Calculated properties

1. RhCo₂ (P3̄m1): vdW-DF-cx magnetic moment 1.26 Bohr magnetons per atom
2. TlCuMnN₂ (P4̄m2): DFT-PBEsol magnetic moment 0.50 Bohr magnetons per atom
3. Sc₂V₂CoCu (P4/mmm): vdW-DF-cx magnetic moment 0.11 Bohr magnetons per atom
4. Mo₄AlSe₈ (R3m): DFT-PBEsol magnetic moment 0.07 Bohr magnetons per atom
5. TaCo₂As (I4₁/amd): DFT-PBE magnetic moment 0.00 Bohr magnetons per atom
6. Ag₂Mn₉O₁₉ (C2/m): DFT-r2SCAN magnetic moment 0.93 Bohr magnetons per atom
7. HfRu₂NbO₈ (P2/m): LAK (remark: doubtful) magnetic moment 0.25 Bohr magnetons per atom
8. Ba₂MnZn₂F₁₀ (C2/m): PBE+U magnetic moment 0.00 Bohr magnetons per atom
9. ZrVSe₄ (Pc): DFT-r2SCAN magnetic moment 0.17 Bohr magnetons per atom
10. EuSiCO (P3m1): DFT-PBEsol magnetic moment 1.54 Bohr magnetons per atom
11. Eu₅Re₃Zn₂ (I2₁3): PBE+U magnetic moment 3.06 Bohr magnetons per atom
12. RuCoSi₂ (P2₁): DFT-PBEsol magnetic moment 0.18 Bohr magnetons per atom